Calculated properties

* Ir (Fm-3m), randomly placed Ti atoms on Ir sites, 12.0 per 100 lattice sites: PBEsol shortest Ti–Ti distance 2.74 Å, smallest separation between any titanium atom and its nearest iridium neighbour 2.59 Å, shortest Ir–Ir distance 2.63 Å